r²SCAN+U run on Mg2FeIrO6 [R3] finished: square root of the c-axis mean-square displacement (MSD) of O at 298 K = 0.075 Å, rms displacement of O perpendicular to c at 298 K = 0.070 Å
r2SCAN meta-GGA run on Cu2CdSiSe3S [Cm] finished: r.m.s. amplitude of vibration of sulfur parallel to the a axis at 298 K = 0.095 Å, rms displacement u_rms of S along [010] at T = 298 K = 0.104 Å, square root of the c-axis mean-square displacement (MSD) of S at 298 K = 0.089 Å
r²SCAN+U run on Mn2Ti3O8 [C2/m] finished: r.m.s. amplitude of vibration of oxygen parallel to the a axis at 298 K = 0.082 Å, rms displacement u_rms of O along [010] at T = 298 K = 0.078 Å, square root of the c-axis mean-square displacement (MSD) of O at 298 K = 0.079 Å
r2SCAN meta-GGA run on AuGeSiP3 [Cm] finished: r.m.s. amplitude of vibration of silicon parallel to the a axis at 298 K = 0.080 Å, rms displacement u_rms of Si along [010] at T = 298 K = 0.086 Å, square root of the c-axis mean-square displacement (MSD) of Si at 298 K = 0.083 Å, r.m.s. amplitude of vibration of phosphorus parallel to the a axis at 298 K = 0.082 Å, rms displacement u_rms of P along [010] at T = 298 K = 0.093 Å, square root of the c-axis mean-square displacement (MSD) of P at 298 K = 0.083 Å
r2SCAN meta-GGA run on NaNiIO6 [P312] finished: square root of the c-axis mean-square displacement (MSD) of Na at 298 K = 0.105 Å, rms displacement of Na perpendicular to c at 298 K = 0.120 Å, square root of the c-axis mean-square displacement (MSD) of Ni at 298 K = 0.082 Å, rms displacement of Ni perpendicular to c at 298 K = 0.059 Å, square root of the c-axis mean-square displacement (MSD) of I at 298 K = 0.080 Å, rms displacement of I perpendicular to c at 298 K = 0.057 Å
r²SCAN+rVV10 run on NaH6TeO6F [R3] finished: square root of the c-axis mean-square displacement (MSD) of Na at 298 K = 0.143 Å, rms displacement of Na perpendicular to c at 298 K = 0.117 Å, square root of the c-axis mean-square displacement (MSD) of H at 298 K = 0.153 Å, rms displacement of H perpendicular to c at 298 K = 0.156 Å, square root of the c-axis mean-square displacement (MSD) of Te at 298 K = 0.078 Å, rms displacement of Te perpendicular to c at 298 K = 0.089 Å
r2SCAN meta-GGA run on AgMnIn4S8 [R3m] finished: square root of the c-axis mean-square displacement (MSD) of Ag at 298 K = 0.134 Å, rms displacement of Ag perpendicular to c at 298 K = 0.136 Å, square root of the c-axis mean-square displacement (MSD) of Mn at 298 K = 0.096 Å, rms displacement of Mn perpendicular to c at 298 K = 0.112 Å, square root of the c-axis mean-square displacement (MSD) of In at 298 K = 0.115 Å, rms displacement of In perpendicular to c at 298 K = 0.111 Å
r2SCAN meta-GGA run on CaNbSi2O7 [C2] finished: r.m.s. amplitude of vibration of calcium parallel to the a axis at 298 K = 0.090 Å, rms displacement u_rms of Ca along [010] at T = 298 K = 0.075 Å, square root of the c-axis mean-square displacement (MSD) of Ca at 298 K = 0.122 Å, r.m.s. amplitude of vibration of niobium parallel to the a axis at 298 K = 0.058 Å, rms displacement u_rms of Nb along [010] at T = 298 K = 0.059 Å, square root of the c-axis mean-square displacement (MSD) of Nb at 298 K = 0.063 Å
r²SCAN+U run on CrTiO3 [P1] finished: r.m.s. amplitude of vibration of chromium parallel to the a axis at 298 K = 0.055 Å, rms displacement u_rms of Cr along [010] at T = 298 K = 0.054 Å, square root of the c-axis mean-square displacement (MSD) of Cr at 298 K = 0.056 Å, r.m.s. amplitude of vibration of titanium parallel to the a axis at 298 K = 0.060 Å, rms displacement u_rms of Ti along [010] at T = 298 K = 0.059 Å, square root of the c-axis mean-square displacement (MSD) of Ti at 298 K = 0.060 Å
r²SCAN+rVV10 run on AgZnInTe3 [Cm] finished: r.m.s. amplitude of vibration of indium parallel to the a axis at 298 K = 0.131 Å, rms displacement u_rms of In along [010] at T = 298 K = 0.134 Å, square root of the c-axis mean-square displacement (MSD) of In at 298 K = 0.137 Å, r.m.s. amplitude of vibration of tellurium parallel to the a axis at 298 K = 0.125 Å, rms displacement u_rms of Te along [010] at T = 298 K = 0.134 Å, square root of the c-axis mean-square displacement (MSD) of Te at 298 K = 0.129 Å
r2SCAN meta-GGA run on SrAg2SiSeS3 [P1] finished: r.m.s. amplitude of vibration of sulfur parallel to the a axis at 298 K = 0.114 Å, rms displacement u_rms of S along [010] at T = 298 K = 0.111 Å, square root of the c-axis mean-square displacement (MSD) of S at 298 K = 0.119 Å
r2SCAN meta-GGA run on Be2Ge2As3P [C2] finished: r.m.s. amplitude of vibration of beryllium parallel to the a axis at 298 K = 0.090 Å, rms displacement u_rms of Be along [010] at T = 298 K = 0.090 Å, square root of the c-axis mean-square displacement (MSD) of Be at 298 K = 0.090 Å, r.m.s. amplitude of vibration of germanium parallel to the a axis at 298 K = 0.075 Å, rms displacement u_rms of Ge along [010] at T = 298 K = 0.077 Å, square root of the c-axis mean-square displacement (MSD) of Ge at 298 K = 0.077 Å